| crystal | symmetry | case | method | remark | result |
|---|---|---|---|---|---|
| 4H-SiC | - | Mn at the Si position, 4H polytype, charge -2, spin 5/2, on the hexagonal site of Si, about C3v symmetry, nucleus: C with 4 Si at 1.88 to 1.90 Å, 3.61 Å from the atom with the most spin, mean of 3 alike | PBEsol on HSE06 geometries | - | ¹³C Fermi contact term a 0.80 MHz; dipolar part of the ¹³C hyperfine interaction, (A∥ − A_iso)/2 0.34 MHz; net unpaired spin inside the atomic Voronoi polyhedron 0.008 electrons |
| C | Fd-3m | vacancy of C next to interstitial H, charge -2, spin 1/2, about Cs symmetry, nucleus: C with 4 C at 1.54 to 1.56 Å, 2.45 Å from the atom with the most spin, mean of 2 alike | r2SCAN on HSE06 geometries | in a test radical the isotropic part was over 25% off the all-electron value | ¹³C Fermi contact term a 27.6 MHz; dipolar part of the ¹³C hyperfine interaction, (A∥ − A_iso)/2 3.31 MHz |